DFT results

| Compound | Symmetry | Case | Method | Remark | Result |
|---|---|---|---|---|---|
| first transition state in the aqueous cleavage of the Ge-O bond of Ge(OH)3-OSiH3 (a cluster model of SiGe's oxide) by OH⁻ | - | 2 further explicit waters, etchant at 1 mol/L, associative path; at this point: Ge-O forms and H transfer | B3LYP-D4/C-PCM | - | internuclear distance of the scissile Ge–O bond to the leaving group 1.826 Å; modulus of the imaginary frequency ωi 105 cm^-1; d(Ge–O) of the forming bond 2.281 Å; entering group–reaction centre–leaving group angle 173 degrees |
| α-cristobalite SiO2 (101) with silanol number αOH = 4.9 nm⁻² (single silanols) | - | surface O atom (bonded to Si, and to Si of the adsorbate; accepting an H bond from O; 0.1 Å above the adsorbate-free surface's top heavy atom) beside the adsorbed product of the step O-SiH(NMe2)2* + O3 → O-Si(NMe2)2(OOOH)* (earlier: SiH(NMe2)3 binds at O-H and loses NMe2 as HNMe2), at a coverage of 0.61/nm² | PBEsol ΔSCF on r2SCAN+rVV10 geometries | its lab check passed, but had no case like this; the product may have lower forms | O 1s BE (vs. E_vac of the adsorbate-free surface, one-point calibration to experiment) 538.14 eV; EB(O 1s) − EB(substrate O 1s) 0.19 eV |
| a-InGaZnO4 at a low density of 4.75 g/cm³ | - | O atom (neighbours In at 2.08 Å (which has 4 O), In at 2.09 Å (5 O), In at 2.13 Å (3 O); 2.43 Å from the defect) at an O vacancy (charge 0; the missing O was bonded to 2 In and 1 Ga; nearest metals In at 1.5 Å, Ga at 1.7 Å, Zn at 2.5 Å, In at 2.7 Å and Ga at 3.0 Å), broadened by 1 eV, energy scale aligned to the experimental peak of ZnO | r2SCAN with half a core hole | not checked against measurements; a learned potential made the glass; includes a lasting rearrangement of the glass | O K-edge XAS peak cross-section (1st of 4 peaks) 1.44 Mb; X-ray absorption cross-section σ at the 2nd of 4 O K-edge peaks 0.60 Mb; O K-edge XAS peak height (absolute cross section, 3rd of 4 peaks) 0.70 Mb; oxygen K-edge X-ray absorption cross section at peak 4 of 4 0.49 Mb |
| wet-chemical Si-H bond oxidation by aqueous H2O2 in a Si(SiH3)2(OH)-H cluster representing silicon | - | 1 M etchant, +3 explicit H2O, multi-step oxidation | LC-ωPBE-D3(BJ)/SMD//B3LYP-D4 | this method missed its lab check | ΔG of the adduct intermediate with respect to the separate reactants at 25 °C 79.5 kJ mol⁻¹; Gibbs free energy change from the separate reactants to transition state 2 (O–H bond formation, Si–H and O–O bond rupture, H transfer) at 25 °C 145.8 kJ mol⁻¹ |
| romarchite (SnO) | - | defect pair of a potassium atom occupying a tin lattice site and an yttrium atom occupying a tin lattice site, charge 0, atom: Y with 4 O at 2.15 to 2.25 Å, part of the defect | PBEsol ΔSCF on r2SCAN geometries | such values missed their lab check, which had only other elements; less sure, as charge may have moved towards the hole | Y 3d core-level binding energy shift relative to substitutional Y on the Sn site in charge state +1 -0.39 eV |
| HfZrO4 | Pc, No. 7 | defect pair of a magnesium atom occupying a hafnium lattice site and an yttrium atom occupying a zirconium lattice site, polar orthorhombic phase, Hf and Zr in alternate (001) planes, charge -1, atom: Mg with 6 O at 1.99 to 2.22 Å, part of the defect | r2SCAN ΔSCF | such values missed their lab check, which had only other elements; the frozen core may make Mg's shifts 10 to 20% too large | Mg 2p core-level binding energy shift relative to substitutional Mg on the Hf site in charge state -2 0.16 eV; initial-state component of the Mg 2p XPS chemical shift, referenced to magnesium substituting for hafnium in the -2 charge state 0.18 eV; core-hole screening contribution to the Mg 2p binding-energy shift with respect to substitutional Mg_Hf with charge -2 -0.02 eV |
| cation-codoped polar orthorhombic HfO2 containing Y (6.25% of cation sites) and Nb (6.25% of cation sites) | - | (001) film, -2% biaxial strain, Hf28Y2Nb2O64 SQS cell, homogeneous polarization switching with polar and spacer layers interchanged | PBEsol | not checked against measurements | ΔEsw (switching barrier) 67.7 meV per formula unit; total energy change on polarization reversal with the dopant configuration frozen -1.4 meV per formula unit; Ps = ΔP/2 along the c axis 60.2 μC/cm² |
| the reaction chd* → cyclo[CH2CHCHCHCHCH]* + H* on Rh(111) precovered with 6.0 Cl per nm² | - | 1.01 nm² cell, chd: 1,3-cyclohexadiene | harmonic transition-state theory on rev-vdW-DF2 | this method missed its lab check on clean surfaces' barriers; the layer rearranges into a higher form than its reference, and a lower one may exist; may be too fast, as any rise to the separated fragments isn't counted | log10 of the rate constant of the forward reaction in s⁻¹ at 200 °C 11.7; log10 of the rate constant of the forward reaction in s⁻¹ at 300 °C 11.9; log10 of the rate constant of the forward reaction in s⁻¹ at 400 °C 12.1 |
| Al2O3 on (001) germanium | - | Ge atom (bonded to 1 N at 1.92 Å and 3 Ge at 2.43 to 2.54 Å; bonded to the added N; 1.9 Å into the Ge from the interface) at a Ge dangling bond (backed by three Ge) with N in place of the Ge (charge 0; 1.1 Å into the Ge from the interface) in a stack | r2SCAN ΔSCF on HSE06 geometries | atoms' shifts narrowly missed their lab check; one small model of the interface | Ge 2p chemical shift relative to the same atom in the absence of the defect 0.49 eV |
| protonolysis reaction SiH2F2(g) + H2(g) → SiH3F(g) + HF(g) | - | - | ωB97X-D3(BJ) | - | singlet TS entropy relative to isolated reactants (T = 298 K, p = 1 bar) -112.6 J/(mol K); ZPVE term in the enthalpy barrier for the singlet channel with respect to infinitely separated reactants 11.9 kJ mol⁻¹ |
| reaction Sc(acac)3* → Sc(acac)2* + acac* on Al/Sc-terminated Al3Sc(111) precovered with 10.3 Sc per nm² | - | 2.03 nm² cell, acac: acetylacetonate | harmonic transition-state theory on optB88-vdW//rev-vdW-DF2 | the same calculation in rev-vdW-DF2 missed its lab check on clean surfaces' barriers; the surface itself rearranges; it may split as it lands; the saddle has no imaginary mode on a rigid slab; may be too fast, as any rise to the separated fragments isn't counted | log10 of the rate constant of the forward reaction in s⁻¹ at 200 °C 9.3; log10 of the rate constant of the forward reaction in s⁻¹ at 300 °C 10.0; log10 of the rate constant of the forward reaction in s⁻¹ at 400 °C 10.5 |
| C | Fd-3m | Mg on C's site next to O on C's site, charge +1, spin 3/2, about Cs symmetry, nucleus: O with 2 C at 1.42 Å and 1 Mg at 1.72 Å, part of the defect, 2.09 Å from the atom with the most spin | HSE06 | the ground state is unsure | isotropic hyperfine interaction with the oxygen-17 nucleus -56.1 MHz; ¹⁷O anisotropic HFCC A_aniso (A∥ = A_iso + 2A_aniso) -5.16 MHz; ¹⁷O quadrupole coupling constant -12.4 MHz; EFG asymmetry parameter η 0.58; spin density integrated over the atom's Voronoi cell 0.101 electrons; atomic s spin population ρs (PAW sphere) 0.018 electrons |